{"formula": "Mo3Se5Te", "case": "two-dimensional crystal", "xc": "SCAN", "remark": "doubtful: it includes the strain energy of another functional's geometry", "energy of mixing from MoTe2 and MoSe2 as such sheets [meV/atom]": 6.812}